Ir(111) surface with a 1/4 ML (2×2) oxygen overlayer in fcc hollow sites, I atom (in I3Ti; bonded to Ti) of reacted TiI4 (split into I3Ti (on Ir and O) and I (on Ir)), θ = 0.98 nm⁻²
functional: r2SCAN+rVV10
remark: other products may be lower
bonded I–Ti distance: 2.65 angstrom
Δz above the uppermost heavy atom of the adsorbate-free surface: 3.9 angstrom